Simulation summary

TlPb in R-3m was studied in PET-OMat-S (machine-learned potential), where its volume equals 32 Å^3/atom. Within GLLB-SC, Cs2AgYCl6 in Fm-3m (on the lattice of Cs2NaYCl6) is found to have a calculated E_gap of 6.5 eV. orthorhombic MoMn₅Ir₂ in Amm2 (-0.8% (010) biaxial strain) was studied in GGA-PBEsol, where its calculated E_gap equals 0.0 eV. monoclinic Ru₃NiGeSi₃ in Pm (with the lattice vectors of Pt₃NiGeSi₃) was studied in r²SCAN, where its mean density of states in a window of roughly ±0.2 eV centred on E_F equals 0.695 states/eV per atom. monoclinic WMo₃S₆Se₂ in Cm (under an applied pressure of 6 GPa) was studied in GFN1-xTB (tight binding), where its calculated E_gap equals 1.2 eV. tetragonal SnSrNb₂O₆ in P4/mmm was studied in r²SCAN, where its crystallographic density D_x equals 6.140 g/cm3, its mean nearest-neighbour distance equals 2.182 Å, its length of lattice vector a equals 4.035 Å, its unit-cell parameter c equals 8.109 Å and its mean distance d_avg of the 12 nearest atoms from the Sn site equals 2.885 Å. rhombohedral Ti₃NbCo₈ in R3m was studied in GGA-PBE (remark: doubtful: it includes the strain energy of another functional's geometry), where its ΔH_f equals -0.3 eV atom⁻¹. Within GGA-PBEsol, Cd2ZnTe3 in Imm2 is found to have a CBM effective mass of 0.06 m₀.